formula; system; method; remark; harmonic vibrational wavenumber ν̃ [cm-1]
α-cristobalite SiO2(101) slab bearing 4.9 single silanols (≡Si-OH) per square nanometer of surface; "band of the C-C stretch of CH bonded to two C and Ir (mixed with the scissor of CH2 bonded to two C; bend of CH bonded to two C and Ir; one mode per cell) at the reacting site after the step O-H* + Ir(MeCp)(chd) → O-Ir(chd)* + MeCpH (chd = 1,3-cyclohexadiene), A_cell = 1.6 nm²"; PBEsol; "such values missed their lab check in r2SCAN+rVV10; the product may have lower forms"; 1405